First-principles data

At the vdW-DF-C09 level, NiGeO3 (R-3) (R-3 order with 62% unlike pairs) (remark: not the ground state; doubtful: it includes the strain energy of another functional's geometry) shows an E − E(R-3 order, 25% unlike pairs) of 116.4 meV atom⁻¹.

At the r2SCAN meta-GGA level, LiNbO3-type ZnTiO3 shows an E − E(R-3 order, 25% unlike pairs) of 25.72 meV atom⁻¹.